Calculated properties

When the (110) facet of tetragonal Zn2OS (I-42d) (3.5 Å thick layer) is calculated with PBEsol, the electron affinity (EA) is 3.60 eV.
When the (101) facet of tetragonal BaSr4Ca (P4/mmm) (13.3 Å thick layer) is calculated with r2SCAN+SOC, the WF is 2.49 eV.
We ran PET-OMat-S+D3(BJ) (machine-learned potential) on a neutral germanium-on-hafnium antisite (Ge_{Hf}) (site 2 of 2) in monoclinic Hf2TiGeO8 (P2) (supercell size: 36 atoms, reference: pure elements) and found that its defect formation energy is 6.12 eV.
We ran r2SCAN on a neutral vanadium-site vacancy (v_{V}) in orthorhombic Hf3VCN3 (Amm2) (supercell size: 32 atoms, reference: pure elements) and found that its defect formation energy is 2.62 eV.
We ran HSE03 on a nitrogen substitutional on oxygen (N_{O}) in tetragonal Y2BiO2 (I4/mmm) (on 1 of 10 sublattice sites) (remark: doubtful) and found that its average DOS within approximately ±0.4 eV of the Fermi level is 0.124 states/eV per atom.
When In4GaTe3Se2 (C2/m) is calculated with r2SCAN, the lattice parameter along the a axis is 7.355 angstrom, the lattice constant b is 4.246 angstrom and the length of lattice vector c is 17.61 angstrom.
When the (11-20) facet of rhombohedral SrCa2Mg2Ga2 (R-3m) (9.7 Å thick layer) is calculated with r2SCAN, the E_surf is 0.78 J/m².
We ran r2SCAN on the (110) surface of CV2 (Pbcn) (7.1 Å film) and found that its WF is 3.05 eV.